Simulation summary

## CSc3Zn (space group Pm-3m)
LDA results
remark: doubtful: the average over energy may be far from the value at the Fermi level itself, and can even change the other way
DOS within ~0.2 eV of E_F: 1.515 states/eV per atom

## C11b Cr2Al (space group I4/mmm), +1% uniaxial strain along [100]
PBEsol results
DOS within ~0.2 eV of E_F: 0.858 states/eV per atom
avg. Fermi velocity v_F: 2.697 10⁵ m/s
elastic strain energy: 1.103 meV atom⁻¹
σ (uniaxial, tension positive): 2.849 GPa

## CaZr2Ru2 (space group I4/mmm)
rev-vdW-DF2 results
DOS within ~0.2 eV of E_F: 0.648 states/eV per atom

## AlMnSi (space group I4/mmm)
PBEsol results
DOS within ~0.2 eV of E_F: 0.802 states/eV per atom
elastic constant C11: 254.1 GPa
elastic constant C12: 98.15 GPa
elastic constant C13: 92.77 GPa
elastic constant C33: 237.2 GPa
elastic constant C44: -15.05 GPa

## Hf2Pb (space group I4/mcm)
HSE06 results
DOS within ~0.2 eV of E_F: 0.261 states/eV per atom

## HfPS (space group P4/nmm)
optB86b-vdW results
DOS within ~0.2 eV of E_F: 0.281 states/eV per atom
G_H: 57.37 GPa
Young's modulus (Voigt–Reuss–Hill average): 150.2 GPa
elastic constant C11: 178.6 GPa
elastic constant C12: 107.4 GPa
elastic constant C13: 101.3 GPa

## TiP (titanium monophosphide) (space group Fm-3m)
optB88-vdW results
DOS within ~0.2 eV of E_F: 0.696 states/eV per atom
avg. Fermi velocity v_F: 4.869 10⁵ m/s

## NbNi2 (space group Cmcm)
LDA results
DOS within ~0.2 eV of E_F: 0.727 states/eV per atom

## Ta2AlC MAX phase (space group P63/mmc)
HLE17 results
DOS within ~0.2 eV of E_F: 0.373 states/eV per atom

## ε-dititanium nitride, +1.5% uniaxial deformation along [110]
SCAN results
DOS within ~0.2 eV of E_F: 0.465 states/eV per atom

## A15 Nb3Rh, -0.75% biaxial strain parallel to (001)
WC results
DOS within ~0.2 eV of E_F: 0.792 states/eV per atom

## CuTiZr2 (space group P4/mmm)
r²SCAN+rVV10 results
DOS within ~0.2 eV of E_F: 0.740 states/eV per atom
avg. Fermi velocity v_F: 3.010 10⁵ m/s

## NbTa2W5 (space group Pmm2)
LDA results
DOS within ~0.2 eV of E_F: 0.821 states/eV per atom

## IrPt (space group Pmmn)
HSEsol results
DOS within ~0.2 eV of E_F: 0.712 states/eV per atom
avg. Fermi velocity v_F: 6.088 10⁵ m/s

## rock-salt ZrN (space group Fm-3m), -1.6% biaxial strain in the (110) plane
LDA results
DOS within ~0.2 eV of E_F: 0.310 states/eV per atom
avg. Fermi velocity v_F: 10.53 10⁵ m/s
elastic strain energy: 9.972 meV atom⁻¹
mean biaxial stress (tension positive): -8.995 GPa

## AgCa4Pd4Zn (space group C2/m)
HSE06 results
DOS within ~0.2 eV of E_F: 0.315 states/eV per atom

## Ge7Sn (space group R3)
GFN1-xTB (tight binding) results
DOS within ~0.2 eV of E_F: 0.361 states/eV per atom

## MoPt5 (space group Cmmm), lattice fixed to that of FePt5
HSE06 results
DOS within ~0.2 eV of E_F: 0.721 states/eV per atom

## WP2 (tungsten diphosphide) (space group Cmc21), -2% biaxial strain parallel to (100)
HSEsol+SOC results
DOS within ~0.2 eV of E_F: 0.151 states/eV per atom
elastic strain energy: 18.18 meV atom⁻¹
mean biaxial stress (tension positive): -10.36 GPa

## Zr2PdSi2 (space group Immm)
PBEsol results
DOS within ~0.2 eV of E_F: 0.626 states/eV per atom
G_H: 98.75 GPa
Young's modulus (Voigt–Reuss–Hill average): 246.9 GPa
ν_H: 0.250
polycrystalline longitudinal sound velocity: 6.563 km s⁻¹
polycrystalline shear wave velocity: 3.787 km s⁻¹

## S3TeTiW (space group P3m1)
HSE06+D3(BJ) results
DOS within ~0.2 eV of E_F: 0.212 states/eV per atom
near-E_F spin polarization: 52.79 %
G_H: 35.12 GPa
Young's modulus (Voigt–Reuss–Hill average): 89.39 GPa
elastic constant C11: 188.2 GPa
elastic constant C12: 66.58 GPa

## Mg2ScAg (space group P4mm), on the lattice of Mg2ScCu
PBEsol results
DOS within ~0.2 eV of E_F: 0.656 states/eV per atom
avg. Fermi velocity v_F: 4.981 10⁵ m/s
orientationally averaged unscreened plasma frequency: 5.391 eV
unscreened plasma energy in the basal plane: 5.473 eV
intraband plasma frequency ω_p (E ∥ c): 5.222 eV
orientation-averaged ρλ product: 10.86 10⁻¹⁶ Ω m²

## C15 CaRh2
HSE06 results
DOS within ~0.2 eV of E_F: 0.717 states/eV per atom

## CoLa3Sn (space group Pm-3m), -0.8% biaxial strain parallel to (111)
LDA results
DOS within ~0.2 eV of E_F: 0.756 states/eV per atom
elastic strain energy: 1.324 meV atom⁻¹
mean biaxial stress (tension positive): -0.939 GPa